At the r²SCAN level, Ba2LaAg5S6 [C2/m] shows an enthalpy of formation of -1.3 eV atom⁻¹. According to r2SCAN+U, quadruple perovskite SrCu₃Fe₄O₁₂ has an enthalpy of formation of -1.4 eV atom⁻¹.